Q: What does optB88-vdW//rev-vdW-DF2 give for the MoO(C2H5)Cl2/Mo(110) adsorption system (remark: the same calculation in rev-vdW-DF2 missed its lab check)?
A: The formation energy (against Mo(s), CH4(g), HCl(g), H2O(g) and H2(g)) is -3.51 eV.

Q: What does RPBE//rev-vdW-DF2 give for CCHO adsorbed on Ru(10-11) (remark: the same calculation in rev-vdW-DF2 missed its lab check)?
A: The formation energy (against CH4(g), H2O(g) and H2(g)) is 2.81 eV.